First-principles data

Y5Sb4Te (space group I4/m) by r²SCAN+rVV10 => absorption of a small sphere in water (400 to 700 nm) 12 μm²/μm³, absorption of a small sphere in water (700 to 1350 nm) 4.1 μm²/μm³
CsNpTe2 (space group P6_3/mmc, #194) by r²SCAN+rVV10 => field gradient Vzz (Cs) -9.73 ×10²¹ V/m², field gradient's asymmetry (Cs) 0.05, quadrupole coupling size (Cs) 0.807 MHz, highest NQR line (Cs) 0.173 MHz, field gradient Vzz (Te) -0.96 ×10²¹ V/m², field gradient's asymmetry (Te) 0.06
NiAlSn (space group F-43m, #216) by r2SCAN => interband ε2 (3 eV) 20, interband ε2 (5 eV) 9.6
PdMo(NH3)4O4 (space group I4_1/amd, #141) by HSE06 => theoretical band gap 5.06 eV